{"compound": "Ga2Co2La", "space_group": "I4/mmm", "method": "r²SCAN", "plasma frequency [eV]": 2.79, "rms Fermi velocity [×10⁵ m/s]": 2.96, "resistivity times mean free path [×10⁻¹⁶ Ω m²]": 21.0, "lowest plasma frequency [eV]": 2.52, "highest plasma frequency [eV]": 3.25, "resistivity times mean free path along best axis [×10⁻¹⁶ Ω m²]": 15.7}
{"compound": "Cr2InBaO8", "space_group": "P-3", "method": "r²SCAN+U", "plasma frequency [eV]": 0.57, "rms Fermi velocity [×10⁵ m/s]": 0.69, "resistivity times mean free path [×10⁻¹⁶ Ω m²]": 113, "lowest plasma frequency [eV]": 0.53, "highest plasma frequency [eV]": 0.64, "resistivity times mean free path along best axis [×10⁻¹⁶ Ω m²]": 91.6}
{"compound": "Pd4VTa", "space_group": "Pmmm", "method": "r²SCAN", "plasma frequency [eV]": 3.00, "rms Fermi velocity [×10⁵ m/s]": 2.95, "resistivity times mean free path [×10⁻¹⁶ Ω m²]": 18.5, "lowest plasma frequency [eV]": 2.49, "highest plasma frequency [eV]": 3.47, "resistivity times mean free path along best axis [×10⁻¹⁶ Ω m²]": 14.7}
{"compound": "Y4ON3", "space_group": "Pm-3m", "method": "r²SCAN", "plasma frequency [eV]": 4.43, "rms Fermi velocity [×10⁵ m/s]": 8.35, "resistivity times mean free path [×10⁻¹⁶ Ω m²]": 21.2}